Simulation summary

crystal & symmetry & method & V/N [Å3/atom] \\
\hline
AlB$_3$N$_2$P$_2$ & P3m1 & GFN1-xTB (tight binding) & 10 \\